DFT results

Within r²SCAN, O4Ti3 in I4/mmm, tetragonal is found to have a density of electronic states g(E) within roughly 0.4 eV on either side of the Fermi level of 0.360 states/eV per atom. Within GGA-PBEsol, Pb incorporated on the Al sublattice in Al2Ni3Zn in P4/mmm, tetragonal (1/8 substitution) is found to have a density of electronic states g(E) within roughly 0.4 eV on either side of the Fermi level of 0.504 states/eV per atom.